Calculated properties

According to rev-vdW-DF2, vanadium at the Hf position (next to 3 S and 3 Se) in Hf<sub>2</sub>SSe<sub>3</sub> (P3m1) (on 1 of 8 sublattice sites) (remark: doubtful: the moment doesn't fit the electron count, so bands are partly filled on this k-mesh) has a net μ<sub>spin</sub> per cell of 1.152 Bohr magnetons and a largest local magnetic moment (spin contribution) of 1.239 Bohr magnetons.
At the DFT (PBEsol) level, a neutral C interstitial defect in Mn<sub>2</sub>Fe<sub>3</sub>Ga<sub>3</sub> (Pmmm) (32 atoms per supercell) (remark: doubtful) shows a net μ<sub>spin</sub> per cell of 40.64 Bohr magnetons.
According to DFT (r2SCAN), Rh at the Li position in rhombohedral LiNbO<sub>3</sub> (R3c) (on 1 of 14 sublattice sites) has a net μ<sub>spin</sub> per cell of 2 Bohr magnetons and a largest local magnetic moment (spin contribution) of 1.538 Bohr magnetons.
At the DFT (PBEsol) level, a neutral H interstitial defect in V<sub>2</sub>O<sub>5</sub> (Cc) (28 atoms per supercell) (remark: doubtful: the moment doesn't fit the electron count, so bands are partly filled on this k-mesh) shows a net μ<sub>spin</sub> per cell of 0.704 Bohr magnetons and a largest local magnetic moment (spin contribution) of 0.122 Bohr magnetons.
At the LAK level, a neutral missing Mg atom (site 2 of 3) in Mg<sub>5</sub>Ni<sub>3</sub>O<sub>8</sub> (R-3m) (32 atoms per supercell) (remark: doubtful: the moment doesn't fit the electron count, so bands are partly filled on this k-mesh) shows a net μ<sub>spin</sub> per cell of 11.88 Bohr magnetons and a largest local magnetic moment (spin contribution) of 1.631 Bohr magnetons.
At the TASK level, a neutral Cu interstitial in Zr6CoCl15 (Im-3m) (44-atom cell) shows a net μ<sub>spin</sub> per cell of 1.02 Bohr magnetons and a largest local magnetic moment (spin contribution) of 0.463 Bohr magnetons.
According to DFT (PBEsol), Sb at the Mg position in rock-salt MgSe (on 1 of 27 sublattice sites) (remark: doubtful) has a net μ<sub>spin</sub> per cell of 0.242 Bohr magnetons and a largest local magnetic moment (spin contribution) of 0.057 Bohr magnetons.
According to optB86b-vdW, Si at the P position (site 4 of 8) in TlP<sub>5</sub> (Pmc2<sub>1</sub>) (on 1 of 20 sublattice sites) (remark: doubtful) has a net μ<sub>spin</sub> per cell of 0.335 Bohr magnetons and a largest local magnetic moment (spin contribution) of 0.066 Bohr magnetons.
At the DFT (r2SCAN) level, Ta at the Hf position in HfGaF<sub>5</sub> (C2/c) (on 1 of 4 sublattice sites) shows a net μ<sub>spin</sub> per cell of 1 Bohr magnetons.
According to r²SCAN+D3(BJ)-ATM, a neutral missing Al atom (site 2 of 2) in InAl<sub>3</sub>N<sub>4</sub> (Amm2) (32 atoms per supercell) has a net μ<sub>spin</sub> per cell of 3 Bohr magnetons and a largest local magnetic moment (spin contribution) of 0.619 Bohr magnetons.
According to vdW-DF-cx, Ge at the P position in SrAgP (P6<sub>3</sub>/mmc) (on 1 of 8 sublattice sites) (remark: doubtful) has a net μ<sub>spin</sub> per cell of 0.492 Bohr magnetons and a largest local magnetic moment (spin contribution) of 0.064 Bohr magnetons.
According to DFT (PBEsol), Bi at the Sn position in CdGa<sub>2</sub>SnAs<sub>4</sub> (I-42m) (on 1 of 5 sublattice sites) (remark: doubtful) has a net μ<sub>spin</sub> per cell of 0.234 Bohr magnetons and a largest local magnetic moment (spin contribution) of 0.023 Bohr magnetons.
At the mBEEF level, Sn at the Al position (site 6 of 6) in GaAl<sub>6</sub>P<sub>2</sub>As<sub>5</sub> (R3m) (on 1 of 18 sublattice sites) (remark: doubtful) shows a net μ<sub>spin</sub> per cell of 0.250 Bohr magnetons and a largest local magnetic moment (spin contribution) of 0.051 Bohr magnetons.
At the DFT (r2SCAN) level, P at the O position (next to 3 Al and 1 Mg) in Mg<sub>2</sub>GaAl<sub>3</sub>O<sub>8</sub> (R3m) (on 1 of 32 sublattice sites) shows a net μ<sub>spin</sub> per cell of 1 Bohr magnetons and a largest local magnetic moment (spin contribution) of 0.432 Bohr magnetons.
At the rVV10 level, a neutral Cu interstitial defect in HgNO<sub>3</sub>I (Pnma) (48 atoms per supercell) shows a net μ<sub>spin</sub> per cell of 1 Bohr magnetons and a largest local magnetic moment (spin contribution) of 0.169 Bohr magnetons.
At the DFT (LDA) level, a neutral missing Mo atom (next to 6 Se) in W<sub>2</sub>Mo<sub>2</sub>SSe<sub>7</sub> (P3m1) (36 atoms per supercell) (remark: doubtful: the moment doesn't fit the electron count, so bands are partly filled on this k-mesh) shows a net μ<sub>spin</sub> per cell of 0.750 Bohr magnetons and a largest local magnetic moment (spin contribution) of 0.113 Bohr magnetons.
According to HSE12s, Fe at the Cu position in YZrCu<sub>4</sub>Si<sub>4</sub> (P4/mmm) (Fe doping level: 12.5%) (remark: doubtful) has a net μ<sub>spin</sub> per cell of 2.233 Bohr magnetons.
At the DFT (r2SCAN) level, Si at the As position in CsMg<sub>4</sub>P<sub>2</sub>As (P4/mmm) (on 1 of 4 sublattice sites) shows a net μ<sub>spin</sub> per cell of 0.999 Bohr magnetons and a largest local magnetic moment (spin contribution) of 0.120 Bohr magnetons.
At the AK13 level, neutral interstitial Cr in CrVP<sub>2</sub>O<sub>8</sub>F<sub>2</sub> (P-1) (28 atoms per supercell) shows a net μ<sub>spin</sub> per cell of 12 Bohr magnetons and a largest local magnetic moment (spin contribution) of 2.996 Bohr magnetons.
At the DFT (r2SCAN) level, Sb substituting for Se (next to 1 Mg and 3 Zn) in MgZnSe2 (P3m1) (1 in 18) shows a net μ<sub>spin</sub> per cell of 0.998 Bohr magnetons and a largest local magnetic moment (spin contribution) of 0.225 Bohr magnetons.
According to DFT (PBEsol), Bi substituting for S (site 2 of 2) in 4H-ZnS (P63mc) (1 in 16) (remark: doubtful: the moment doesn't fit the electron count, so bands are partly filled on this k-mesh) has a net μ<sub>spin</sub> per cell of 0.556 Bohr magnetons and a largest local magnetic moment (spin contribution) of 0.126 Bohr magnetons.
At the DFT (r2SCAN) level, S substituting for O in BaCuO6I (P312) (4.17% S) shows a net μ<sub>spin</sub> per cell of 8 Bohr magnetons and a largest local magnetic moment (spin contribution) of 1.009 Bohr magnetons.
According to r²SCAN+D3(BJ)-ATM, a neutral aluminum vacancy defect (site 2 of 5) in rhombohedral Al₅GaInP₇ (No. 160) (supercell size: 42 atoms) (remark: doubtful) has a net μ<sub>spin</sub> per cell of 1 Bohr magnetons and a largest local magnetic moment (spin contribution) of 0.111 Bohr magnetons.
At the DFT (r2SCAN) level, Ga substituting for Si in GeSiN2O (Cc) (25% Ga) shows a net μ<sub>spin</sub> per cell of 0.999 Bohr magnetons and a largest local magnetic moment (spin contribution) of 0.269 Bohr magnetons.
At the DFT (r2SCAN) level, Li at the Hg position (site 2 of 2) in MgHg<sub>2</sub>ZnS<sub>4</sub> (P3m1) (on 1 of 8 sublattice sites) (remark: doubtful: the moment doesn't fit the electron count, so bands are partly filled on this k-mesh) shows a net μ<sub>spin</sub> per cell of 0.555 Bohr magnetons and a largest local magnetic moment (spin contribution) of 0.069 Bohr magnetons.
At the DFT (r2SCAN) level, Mn at the Hf position in 1T-HfS<sub>2</sub> (on 1 of 9 sublattice sites) shows a net μ<sub>spin</sub> per cell of 3 Bohr magnetons and a largest local magnetic moment (spin contribution) of 3.173 Bohr magnetons.
At the DFT (LDA) level, a neutral missing As atom (site 3 of 3) in InGa<sub>6</sub>P<sub>4</sub>As<sub>3</sub> (Cm) (42 atoms per supercell) (remark: doubtful) shows a net μ<sub>spin</sub> per cell of 0.481 Bohr magnetons and a largest local magnetic moment (spin contribution) of 0.107 Bohr magnetons.
According to LAK, a neutral missing Sb atom in cubic double perovskite Sr<sub>2</sub>AlSbO<sub>6</sub> (40 atoms per supercell) (remark: doubtful) has a net μ<sub>spin</sub> per cell of 5 Bohr magnetons.
At the DFT (PBEsol) level, Zn at the Ga position (site 3 of 3) in Ga<sub>3</sub>B<sub>2</sub>P<sub>5</sub> (R3m) (on 1 of 9 sublattice sites) (remark: doubtful) shows a net μ<sub>spin</sub> per cell of 0.044 Bohr magnetons and a largest local magnetic moment (spin contribution) of 0.007 Bohr magnetons.
At the DFT (LDA) level, Re substituting for Ge in GeAs2Te4 (R-3m) (1 in 4) shows a net μ<sub>spin</sub> per cell of 1.001 Bohr magnetons and a largest local magnetic moment (spin contribution) of 0.692 Bohr magnetons.
According to hybrid DFT (HSE06), neutral interstitial I in Sc<sub>7</sub>NiI<sub>12</sub> (R-3) (40 atoms per supercell) has a net μ<sub>spin</sub> per cell of 1 Bohr magnetons and a largest local magnetic moment (spin contribution) of 0.644 Bohr magnetons.
At the DFT (r2SCAN) level, a neutral P vacancy (next to 1 Al, 2 Ga and 1 In) in InGa2Al2P5 (Cm) (30-atom cell) (remark: doubtful) shows a net μ<sub>spin</sub> per cell of 0.333 Bohr magnetons and a largest local magnetic moment (spin contribution) of 0.040 Bohr magnetons.